First-principles data

Calculations on Al6GaZn2 in C2/m, monoclinic with r²SCAN yield a reflectance at 450 nm of 91 %, a reflectance at 550 nm of 91 %, a reflectance at 633 nm of 91 % and a reflectance at 650 nm of 91 %.
Calculations on GaMgTm in P-62m, hexagonal with r²SCAN yield a reflectance at 450 nm of 60 %, a reflectance at 550 nm of 62 %, a reflectance at 633 nm of 62 % and a reflectance at 650 nm of 61 %.
With r²SCAN, we obtain for PtTi in Cmcm, orthorhombic a reflectance at 450 nm of 50 %, a reflectance at 550 nm of 51 %, a reflectance at 633 nm of 57 % and a reflectance at 650 nm of 58 %.
Calculations on NbInS2 in P6_3/mmc, hexagonal with r²SCAN yield a reflectance at 450 nm of 47 %, a reflectance at 550 nm of 42 %, a reflectance at 633 nm of 36 % and a reflectance at 650 nm of 36 %.
With r2SCAN+rVV10, we obtain for ZnLa2Sb4 in P-4m2, tetragonal a reflectance at 450 nm of 45 %, a reflectance at 550 nm of 45 %, a reflectance at 633 nm of 41 % and a reflectance at 650 nm of 40 %.
With r²SCAN, we obtain for Ti5Al2Sn in I4/mmm a reflectance at 450 nm of 52 %, a reflectance at 550 nm of 51 %, a reflectance at 633 nm of 53 % and a reflectance at 650 nm of 54 %.
With r²SCAN, we obtain for Ga2Ir2Ca in I4/mmm, tetragonal a reflectance at 450 nm of 49 %, a reflectance at 550 nm of 45 %, a reflectance at 633 nm of 55 % and a reflectance at 650 nm of 56 %.
Calculations on Co21W2B6 in Fm-3m, cubic with r²SCAN yield a reflectance at 450 nm of 55 %, a reflectance at 550 nm of 57 %, a reflectance at 633 nm of 60 % and a reflectance at 650 nm of 60 %.